AlIr (space group Pm-3m, #221), suspended (110)-oriented film, 2.96 nm in thickness,, 14 monolayers, 300 K, transport along [1-10] by r²SCAN (remark: not checked against measurements) -> Sharvin conductance per unit width with E_F shifted by -0.2 eV 10.6 G₀/nm, Sharvin conductance per unit width with E_F shifted by -0.1 eV 10.0 G₀/nm, Sharvin conductance per unit width with E_F shifted by +0.1 eV 9.60 G₀/nm, Sharvin conductance per unit width with E_F shifted by +0.2 eV 10.5 G₀/nm
metallic rhodium (space group Fm-3m, #225), suspended (100)-oriented film, 1.14 nm in thickness,, 6-atomic-layer slab, ordered H adsorption on the top side at a coverage of 6.9 × 10¹⁴ atoms/cm², conduction along [001] at 300 K by r²SCAN (remark: not checked against measurements) -> Sharvin conductance per unit width with E_F shifted by -0.2 eV 23.2 G₀/nm, Sharvin conductance per unit width with E_F shifted by -0.1 eV 22.0 G₀/nm, Sharvin conductance per unit width with E_F shifted by +0.1 eV 21.8 G₀/nm, Sharvin conductance per unit width with E_F shifted by +0.2 eV 22.5 G₀/nm
iridium (space group Fm-3m, #225), suspended (111)-oriented film, 1.11 nm in thickness,, 5-atomic-layer slab, ordered Cl adsorption on the top side at a coverage of 7.8 × 10¹⁴ atoms/cm², conduction along [1-21] at 300 K by RPBE on rescaled r2SCAN geometries (remark: not checked against measurements; the adsorbed atoms are so close that they probably repel and overlap) -> Sharvin conductance per unit width with E_F shifted by -0.2 eV 21.4 G₀/nm, Sharvin conductance per unit width with E_F shifted by -0.1 eV 22.1 G₀/nm, Sharvin conductance per unit width with E_F shifted by +0.1 eV 20.4 G₀/nm, Sharvin conductance per unit width with E_F shifted by +0.2 eV 20.9 G₀/nm
platinum monosilicide (space group Pnma, #62), suspended (100)-oriented film, 0.84 nm in thickness,, 12 atomic planes, Si termination top and bottom, bulk-truncated d_12(Si–Pt) = 0.96 Å, 300 K, I ∥ [010] by PBEsol + non-self-consistent spin-orbit coupling on rescaled r2SCAN geometries (remark: not checked against measurements) -> ballistic Landauer conductance per width 5.71 G₀/nm, conductance per unit cross-section in the ballistic limit 0.527 ×10¹⁵ S/m², ballistic conductance per unit area normalised by its bulk value 1.30, fraction of bulk conductivity at the same constant scattering time 1.29
Ag (space group Fm-3m), free-standing 1.23 nm thick (100) film, 6 atomic layers, 300 K, current along [001] by RPBE on rescaled r2SCAN geometries (remark: not checked against measurements) -> ballistic Landauer conductance per width 12.5 G₀/nm, conductance per unit cross-section in the ballistic limit 0.764 ×10¹⁵ S/m², ballistic conductance per unit area normalised by its bulk value 0.929, fraction of bulk conductivity at the same constant scattering time 0.890
ruthenium monoaluminide (space group Pm-3m, #221), suspended (110)-oriented film, 1.9 nm in thickness,, 9 monolayers, 300 K, transport along [1-10] by RPBE on rescaled r2SCAN geometries (remark: not checked against measurements; functionals differ widely on its moments) -> ballistic Landauer conductance per width 22.8 G₀/nm, conductance per unit cross-section in the ballistic limit 0.920 ×10¹⁵ S/m², ballistic conductance per unit area normalised by its bulk value 0.693, fraction of bulk conductivity at the same constant scattering time 0.551
cobalt disilicide (space group Fm-3m, #225), suspended (111)-oriented film, 0.61 nm in thickness,, 6-atomic-layer slab, both surfaces Si-terminated, unrelaxed spacing of 0.77 Å to the subsurface Co layer, ordered F adlayer (8.2 atoms/nm²) on the top surface, T = 300 K, transport along [1-21] by r²SCAN (remark: not checked against measurements) -> Sharvin conductance per unit width with E_F shifted by -0.2 eV 5.72 G₀/nm, Sharvin conductance per unit width with E_F shifted by -0.1 eV 5.02 G₀/nm, Sharvin conductance per unit width with E_F shifted by +0.1 eV 4.30 G₀/nm, Sharvin conductance per unit width with E_F shifted by +0.2 eV 4.72 G₀/nm
titanium mononitride (space group Fm-3m, #225), suspended (100)-oriented film, 2.96 nm in thickness,, 14 monolayers, 300 K, transport along [001] by RPBE on rescaled r2SCAN geometries (remark: not checked against measurements) -> Sharvin conductance per unit width with E_F shifted by -0.2 eV 38.9 G₀/nm, Sharvin conductance per unit width with E_F shifted by -0.1 eV 39.9 G₀/nm, Sharvin conductance per unit width with E_F shifted by +0.1 eV 42.5 G₀/nm, Sharvin conductance per unit width with E_F shifted by +0.2 eV 43.9 G₀/nm
NbP (space group I41md), free-standing 1.17 nm thick (100) film, 7 atomic layers, 300 K, current along [010] by PBEsol + non-self-consistent spin-orbit coupling on rescaled r2SCAN geometries (remark: not checked against measurements; functionals differ widely on its moments; very sensitive to the Fermi level) -> Sharvin conductance per unit width with E_F shifted by -0.2 eV 5.75 G₀/nm, Sharvin conductance per unit width with E_F shifted by -0.1 eV 5.04 G₀/nm, Sharvin conductance per unit width with E_F shifted by +0.1 eV 4.62 G₀/nm, Sharvin conductance per unit width with E_F shifted by +0.2 eV 4.12 G₀/nm
Mo (space group Im-3m), free-standing 1.73 nm thick (100) film, 11 atomic layers, 300 K, current along [001] by r²SCAN (remark: not checked against measurements) -> ballistic Landauer conductance per width 19.5 G₀/nm, conductance per unit cross-section in the ballistic limit 0.872 ×10¹⁵ S/m², ballistic conductance per unit area normalised by its bulk value 0.708, fraction of bulk conductivity at the same constant scattering time 0.409
rhodium aluminide (space group Pm-3m, #221), suspended (111)-oriented film, 3.01 nm in thickness,, 35 atomic layers, Al-terminated on both sides, T = 300 K, transport along [1-21] by PBEsol + non-self-consistent spin-orbit coupling on rescaled r2SCAN geometries (remark: not checked against measurements) -> ballistic Landauer conductance per width 14.8 G₀/nm, conductance per unit cross-section in the ballistic limit 0.381 ×10¹⁵ S/m², ballistic conductance per unit area normalised by its bulk value 0.873, fraction of bulk conductivity at the same constant scattering time 0.681
CoAl (space group Pm-3m), free-standing 3.99 nm thick (110) film, 20 atomic layers, 300 K, current along [1-10] by RPBE on rescaled PBEsol geometries (remark: not checked against measurements) -> ballistic Landauer conductance per width 18.8 G₀/nm, conductance per unit cross-section in the ballistic limit 0.359 ×10¹⁵ S/m², ballistic conductance per unit area normalised by its bulk value 0.857, fraction of bulk conductivity at the same constant scattering time 0.710
nickel monoaluminide (space group Pm-3m, #221), suspended (110)-oriented film, 0.4 nm in thickness,, 2 monolayers, 300 K, transport along [001] by PBEsol on rescaled r2SCAN geometries (remark: not checked against measurements) -> Sharvin conductance per unit width with E_F shifted by -0.2 eV 7.27 G₀/nm, Sharvin conductance per unit width with E_F shifted by -0.1 eV 7.93 G₀/nm, Sharvin conductance per unit width with E_F shifted by +0.1 eV 6.41 G₀/nm, Sharvin conductance per unit width with E_F shifted by +0.2 eV 6.18 G₀/nm
tantalum mononitride (space group P-6m2, #187), suspended (11-20)-oriented film, 0.44 nm in thickness,, 3 monolayers, 300 K, transport along [0001] by RPBE on rescaled r2SCAN geometries (remark: not checked against measurements) -> Sharvin conductance per unit width with E_F shifted by -0.2 eV 6.08 G₀/nm, Sharvin conductance per unit width with E_F shifted by -0.1 eV 5.67 G₀/nm, Sharvin conductance per unit width with E_F shifted by +0.1 eV 5.03 G₀/nm, Sharvin conductance per unit width with E_F shifted by +0.2 eV 5.36 G₀/nm
niobium metal (space group Im-3m, #229), suspended (110)-oriented film, 0.23 nm in thickness,, 1 monolayer, 300 K, transport along [1-1-1] by r²SCAN (remark: not checked against measurements) -> ballistic Landauer conductance per width 7.32 G₀/nm, conductance per unit cross-section in the ballistic limit 2.42 ×10¹⁵ S/m², ballistic conductance per unit area normalised by its bulk value 1.31, fraction of bulk conductivity at the same constant scattering time 1.42
scandium trialuminide (space group Pm-3m, #221), suspended (111)-oriented film, 3.07 nm in thickness,, 13-atomic-layer slab, ordered N adsorption on the top side at a coverage of 3.5 × 10¹⁴ atoms/cm², conduction along [1-21] at 300 K by PBEsol on rescaled r2SCAN geometries (remark: not checked against measurements) -> ballistic Landauer conductance per width 13.8 G₀/nm, conductance per unit cross-section in the ballistic limit 0.349 ×10¹⁵ S/m², ballistic conductance per unit area normalised by its bulk value 0.616, fraction of bulk conductivity at the same constant scattering time 0.424, fraction of the adsorbate-free film's ballistic conductance along the same lattice direction 0.945